Crystal & Symmetry & System & Functional & Work function φ [eV] \\
\hline
Zr2Co3Sn2(10-11) surface & No. 160 & terminated by Sn over Co, Zr, Co, Sn and Co & r2SCAN & 4.32 \\
SrCa3Mg8 & R3m & (10-11) surface, ending in Ca over 3 Mg, Ca, Mg and Ca & r2SCAN & 3.20 \\
Nb8Ru(101) surface & No. 139 & terminated by 3 Nb over Nb2Ru & r2SCAN & 3.62 \\
Sc7Si2Te2(010) surface & No. 44 & terminated by Sc over Sc and Sc & r2SCAN & 3.41 \\
Mg3PdGa3 & C2/m & (100) surface, ending in Mg over Ga & r2SCAN & 3.97 \\
YRu2Ge2(103) surface & No. 139 & terminated by Ru over Ge & r2SCAN & 4.25 \\
FeB-type YPt(100) surface & - & terminated by Pt over Y & r2SCAN & 3.88 \\
SrMg2Ir(010) surface & No. 63 & terminated by Sr over 2 Mg & r2SCAN & 2.40 \\